{"compound": "the reaction NHNH* → 2 NH* on Ru(0001)", "method": "harmonic transition-state theory on rev-vdW-DF2", "remark": "this method missed its lab check on barriers", "log10 of the forward rate constant in s⁻¹ (200 °C)": 6.7, "log10 of the forward rate constant in s⁻¹ (300 °C)": 7.9, "log10 of the forward rate constant in s⁻¹ (400 °C)": 8.7, "log10 of the backward rate constant in s⁻¹ (300 °C, per site at unit coverages)": -12.1, "log10 of the reaction probability per collision from the gas (300 °C)": 0.0}
{"compound": "CH3N(C)CH3* → CH3N(C)CH2* + H* on W(110)", "method": "harmonic transition-state theory on RPBE//rev-vdW-DF2", "log10 of the forward rate constant in s⁻¹ (200 °C)": 5.6, "log10 of the forward rate constant in s⁻¹ (300 °C)": 6.9, "log10 of the forward rate constant in s⁻¹ (400 °C)": 7.7, "log10 of the backward rate constant in s⁻¹ (300 °C, per site at unit coverages)": 4.0}
{"compound": "F–P bond scission in PF* to give F* and P* on Si-terminated hexagonal MoSi2(10-11)", "method": "harmonic transition-state theory on optB88-vdW//rev-vdW-DF2", "remark": "the same calculation in rev-vdW-DF2 missed its lab check on barriers", "log10 of the forward rate constant in s⁻¹ (200 °C)": 9.6, "log10 of the forward rate constant in s⁻¹ (300 °C)": 10.1, "log10 of the forward rate constant in s⁻¹ (400 °C)": 10.5, "log10 of the backward rate constant in s⁻¹ (300 °C, per site at unit coverages)": -2.0}
{"compound": "the reaction Rh(acac)* → Rh* + acac* on Al/Rh-terminated RhAl(110)", "system": "acac: acetylacetonate", "method": "harmonic transition-state theory on r2SCAN+rVV10//rev-vdW-DF2", "remark": "the same calculation in rev-vdW-DF2 missed its lab check on barriers; an earlier saddle may be higher", "log10 of the forward rate constant in s⁻¹ (200 °C)": 0.8, "log10 of the forward rate constant in s⁻¹ (300 °C)": 3.1, "log10 of the forward rate constant in s⁻¹ (400 °C)": 4.7, "log10 of the backward rate constant in s⁻¹ (300 °C, per site at unit coverages)": 6.7}
{"compound": "reaction Rh(CO)* → Rh* + CO* on Rh(111) precovered with 9.9 AlCl per nm²", "system": "cell cross-section 1.01 nm^2", "method": "harmonic transition-state theory on RPBE//rev-vdW-DF2", "remark": "the surface itself rearranges; the layer rearranges into a higher form than its reference, and a lower one may exist", "log10 of the forward rate constant in s⁻¹ (200 °C)": -4.0, "log10 of the forward rate constant in s⁻¹ (300 °C)": -0.8, "log10 of the forward rate constant in s⁻¹ (400 °C)": 1.5}
{"compound": "CH3C(N)N* → CH3CN* + N* on Co(0001)", "method": "harmonic transition-state theory on rev-vdW-DF2", "remark": "this method missed its lab check on barriers; the program warned about an electronic state", "log10 of the forward rate constant in s⁻¹ (200 °C)": 5.2, "log10 of the forward rate constant in s⁻¹ (300 °C)": 6.7, "log10 of the forward rate constant in s⁻¹ (400 °C)": 7.7, "log10 of the backward rate constant in s⁻¹ (300 °C, per site at unit coverages)": 2.9}
{"compound": "the reaction COH* → CO* + H* on Ir(211)", "method": "harmonic transition-state theory on optB88-vdW//rev-vdW-DF2", "remark": "the same calculation in rev-vdW-DF2 missed its lab check on barriers", "log10 of the forward rate constant in s⁻¹ (200 °C)": 9.7, "log10 of the forward rate constant in s⁻¹ (300 °C)": 10.3, "log10 of the forward rate constant in s⁻¹ (400 °C)": 10.6, "log10 of the backward rate constant in s⁻¹ (300 °C, per site at unit coverages)": -1.7}
{"compound": "CH3CH(CH3)NCH* fragmentation step giving CH3CH(CH3)N* + CH* on a NiAl(110) slab with an Al/Ni mixed termination", "method": "harmonic transition-state theory on r2SCAN+rVV10//rev-vdW-DF2", "remark": "the same calculation in rev-vdW-DF2 missed its lab check on barriers", "log10 of the forward rate constant in s⁻¹ (200 °C)": 1.8, "log10 of the forward rate constant in s⁻¹ (300 °C)": 3.7, "log10 of the forward rate constant in s⁻¹ (400 °C)": 5.1, "log10 of the backward rate constant in s⁻¹ (300 °C, per site at unit coverages)": 1.3}
{"compound": "elementary step C2H6_ad → 2 CH3_ad on Si-terminated NbSi2(10-12)", "method": "harmonic transition-state theory on rev-vdW-DF2", "remark": "this method missed its lab check on barriers", "log10 of the forward rate constant in s⁻¹ (200 °C)": -11.2, "log10 of the forward rate constant in s⁻¹ (300 °C)": -7.1, "log10 of the forward rate constant in s⁻¹ (400 °C)": -4.3, "log10 of the backward rate constant in s⁻¹ (300 °C, per site at unit coverages)": -11.5, "log10 of the reaction probability per collision from the gas (300 °C)": -19.2}
{"compound": "elementary step AlBrI2* → AlI2* + Br* on the Al-terminated (110) surface of γ-TiAl", "method": "harmonic transition-state theory on optB88-vdW//rev-vdW-DF2", "remark": "the same calculation in rev-vdW-DF2 missed its lab check on barriers", "log10 of the forward rate constant in s⁻¹ (200 °C)": 11.8, "log10 of the forward rate constant in s⁻¹ (300 °C)": 11.9, "log10 of the forward rate constant in s⁻¹ (400 °C)": 12.0, "log10 of the backward rate constant in s⁻¹ (300 °C, per site at unit coverages)": 11.8, "log10 of the reaction probability per collision from the gas (300 °C)": 0.0}
{"compound": "the reaction SiHF2* → SiHF* + F* on Mo(321)", "method": "harmonic transition-state theory on r2SCAN+rVV10//rev-vdW-DF2", "remark": "the same calculation in rev-vdW-DF2 missed its lab check on barriers", "log10 of the forward rate constant in s⁻¹ (200 °C)": 9.2, "log10 of the forward rate constant in s⁻¹ (300 °C)": 9.9, "log10 of the forward rate constant in s⁻¹ (400 °C)": 10.4, "log10 of the backward rate constant in s⁻¹ (300 °C, per site at unit coverages)": 3.0}
{"compound": "step NH3* + F* → NH2* + HF* on Al3Ta(110) with Al termination", "method": "harmonic transition-state theory on optB88-vdW//rev-vdW-DF2", "remark": "the same calculation in rev-vdW-DF2 missed its lab check on barriers; a lower minimum lies just before the saddle", "log10 of the forward rate constant in s⁻¹ (200 °C, per site at unit coverages)": -2.2, "log10 of the forward rate constant in s⁻¹ (300 °C, per site at unit coverages)": 0.4, "log10 of the forward rate constant in s⁻¹ (400 °C, per site at unit coverages)": 2.2}
{"compound": "SiBrN(CH3)2_ads → SiN(CH3)2_ads + Br_ads on silicon-terminated Mo3Si(110)", "method": "harmonic transition-state theory on optB88-vdW//rev-vdW-DF2", "remark": "the same calculation in rev-vdW-DF2 missed its lab check on barriers", "log10 of the forward rate constant in s⁻¹ (200 °C)": 10.1, "log10 of the forward rate constant in s⁻¹ (300 °C)": 10.9, "log10 of the forward rate constant in s⁻¹ (400 °C)": 11.4, "log10 of the backward rate constant in s⁻¹ (300 °C, per site at unit coverages)": 12.4}
{"compound": "SiBrI2(ads) → SiBrI(ads) + I(ads) on C54-TiSi2(131) (Si/Ti termination, a < b < c)", "method": "harmonic transition-state theory on rev-vdW-DF2", "remark": "this method missed its lab check on barriers", "log10 of the forward rate constant in s⁻¹ (200 °C)": 12.2, "log10 of the forward rate constant in s⁻¹ (300 °C)": 12.2, "log10 of the forward rate constant in s⁻¹ (400 °C)": 12.3}
{"compound": "reaction Ni(acac)2* → Ni(CH3C(O)CHC(CH2)O)(acac)* + H* on Ni/Si-terminated NiSi(111) precovered with 2.6 Si per nm²", "system": "1.54 nm² cell, acac: acetylacetonate", "method": "harmonic transition-state theory on RPBE//rev-vdW-DF2", "remark": "may be too fast, as any rise to the separated fragments isn't counted; the reactant is unbound in this method, so this means little", "log10 of the forward rate constant in s⁻¹ (200 °C)": -0.9, "log10 of the forward rate constant in s⁻¹ (300 °C)": 1.4, "log10 of the forward rate constant in s⁻¹ (400 °C)": 3.1}
{"compound": "the reaction Ni(tmeda)* + O* → Ni(CH3N(CH3)CH2CHN(CH3)CH3)* + OH* on Ni(111)", "system": "tmeda: tetramethylethylenediamine", "method": "harmonic transition-state theory on rev-vdW-DF2", "remark": "this method missed its lab check on barriers; a lower minimum lies just before the saddle", "log10 of the forward rate constant in s⁻¹ (200 °C, per site at unit coverages)": -3.4, "log10 of the forward rate constant in s⁻¹ (300 °C, per site at unit coverages)": -0.5, "log10 of the forward rate constant in s⁻¹ (400 °C, per site at unit coverages)": 1.5}